Simulation summary

hexagonal Ru in P6_3/mmc, hexagonal, interstitial-interstitial H–O complex, 96-site cell, pair separation 4.86 Å, no common host neighbours, H with 6 and O with 4 Ru neighbours | RPBE on rescaled r²SCAN geometries (remark: not checked against measurements) | binding energy (positive for attraction): -0.009 eV